First-principles data

At the harmonic transition-state theory on r2SCAN+rVV10//rev-vdW-DF2 level, the reaction Mo(EtCp)* → Mo(cyclo[C(CHCH3)CHCHCHCH])* + H* on Mo(110) (remark: the same calculation in rev-vdW-DF2 missed its lab check on barriers) shows a log10 kf(200 °C) in s⁻¹ of 10.9, a log10 kf(300 °C) in s⁻¹ of 11.2, a log10 kf(400 °C) in s⁻¹ of 11.5 and a base-10 logarithm of the per-site reverse rate constant in s⁻¹ at 300 °C and unit coverages of 4.0.